non-SCC DFTB (tight binding) predicts that orthorhombic tridymite (SiO2) (space group C2221) (+1% biaxial strain in the (001) plane, other dimensions held) has a total energy per atom referenced to zero strain of 0.652 meV per atom and an average in-plane stress (tensile positive) of 0.743 GPa.

DFT-LDA predicts that ordered Mg0.5Zn0.25Cd0.25Se (space group Cm) ((010) biaxial strain, ε = +3%) has a total energy per atom referenced to zero strain of 12.95 meV per atom and an average in-plane stress (tensile positive) of 2.723 GPa.

r2SCAN+rVV10 gives zinc-blende BP (space group F-43m) (uniaxially strained by -1.6% along [001]) a total energy per atom referenced to zero strain of 3.231 meV per atom and a uniaxial tensile stress (negative in compression) of -5.410 GPa.

Tersoff (force field) gives ordered Si0.5Ge0.5 (space group R-3m) ((0001) biaxial strain, ε = +0.75%) a total energy per atom referenced to zero strain of 1.478 meV per atom and an average in-plane stress (tensile positive) of 1.468 GPa.

BEEF-vdW predicts that BaHfV2O8 (space group P-3m1) (-1% biaxial strain in the (10-10) plane) has a total energy per atom referenced to zero strain of 1.285 meV per atom and an average in-plane stress (tensile positive) of -1.015 GPa.

MACE-MPA-0 (machine-learned potential) predicts that AlIn5As2Sb4 (space group P3m1) ((0001) biaxial strain, ε = -1%) has a total energy per atom referenced to zero strain of 1.833 meV per atom and an average in-plane stress (tensile positive) of -0.904 GPa.

GGA-PBEsol gives InAl2P2As (space group P3m1) (+1.5% biaxial strain in the (10-10) plane) a total energy per atom referenced to zero strain of 4.464 meV per atom and an average in-plane stress (tensile positive) of 2.079 GPa.

GGA-PBEsol predicts that Ag2CuC3N3S3 (space group Cm) ((001)-plane biaxial strain: +3.6%, cell clamped out of plane) has a total energy per atom referenced to zero strain of 9.465 meV per atom and an average in-plane stress (tensile positive) of 1.944 GPa.